Simulation summary

Compound, Symmetry, System, Functional, Result
KHgN3O6, "R3, No. 146", -, hybrid DFT (HSE06), lattice constant a 7.770 Å; lattice constant c 9.439 Å; density 3.812 g/cm³; mean distance to the nearest neighbour 1.511 Å
GdOH, R-3m, +3% biaxial strain in the (0001) plane, DFT-PBEsol, lattice constant a 3.909 Å; lattice constant c 18.30 Å; density 7.168 g/cm³; mean distance to the nearest neighbour 2.306 Å; shortest distance from O to its first shell of neighbours 2.290 Å; longest distance from O to its first shell of neighbours 2.315 Å
V2MoAl, P42/mmc, -1% uniaxial strain along [110], DFT (r2SCAN), lattice constant a 4.801 Å; lattice constant c 4.931 Å; density 6.570 g/cm³; mean distance to the nearest neighbour 2.476 Å; shortest distance from Mo to its first shell of neighbours 2.465 Å; longest distance from Mo to its first shell of neighbours 2.980 Å
Ca2ZnWO6, "R3, No. 146", -, DFT-PBEsol, lattice constant a 5.500 Å; lattice constant c 13.58 Å; density 5.955 g/cm³; mean distance to the nearest neighbour 2.010 Å
Ta4Pd, "I4/m, No. 87", pressurized to 10 GPa, DFT (r2SCAN), lattice constant a 7.071 Å; lattice constant c 3.335 Å; density 16.54 g/cm³; mean distance to the nearest neighbour 2.777 Å; shortest distance from Ta to its first shell of neighbours 2.771 Å; longest distance from Ta to its first shell of neighbours 3.335 Å
AuPTe, "Cm, No. 8", -, DFT-PBEsol, lattice constant a 7.291 Å; lattice constant b 3.893 Å; lattice constant c 4.602 Å; density 9.039 g/cm³; mean distance to the nearest neighbour 2.485 Å; β of the conventional cell 90.17 °
MnCr2GeS6, R3, R3 order with 25% unlike pairs, DFT (r2SCAN), lattice constant a 6.130 Å; lattice constant c 16.52 Å; density 3.928 g/cm³; mean distance to the nearest neighbour 2.397 Å
Zr4NiGa, "P4/mcc, No. 124", pressurized to 6 GPa, DFT (r2SCAN), lattice constant a 6.531 Å; lattice constant c 5.208 Å; density 7.375 g/cm³; mean distance to the nearest neighbour 2.687 Å; shortest distance from Ni to its first shell of neighbours 2.604 Å; longest distance from Ni to its first shell of neighbours 2.728 Å
Rb2CaSe2O8, R-3m, -, hybrid DFT (HSE06), lattice constant a 5.741 Å; lattice constant c 21.84 Å; density 3.970 g/cm³; mean distance to the nearest neighbour 1.863 Å; shortest distance from Ca to its first shell of neighbours 2.531 Å; longest distance from Ca to its first shell of neighbours 2.531 Å
Y7Ni2TeSe, "Imm2, No. 44", uniaxially strained by -0.5% along [001], DFT (r2SCAN), lattice constant a 3.865 Å; lattice constant b 15.39 Å; lattice constant c 9.462 Å; density 5.585 g/cm³; mean distance to the nearest neighbour 2.898 Å; shortest distance from Se to its first shell of neighbours 3.015 Å
Ba2ZrPdO6, Fm-3m, -, hybrid DFT (HSE06), lattice constant a 8.155 Å; density 6.961 g/cm³; mean distance to the nearest neighbour 2.185 Å
ordered Zr2Al0.5In0.5, "Pm, No. 6", -, DFT (r2SCAN), lattice constant a 4.981 Å; lattice constant b 5.995 Å; lattice constant c 4.982 Å; density 6.525 g/cm³; mean distance to the nearest neighbour 2.881 Å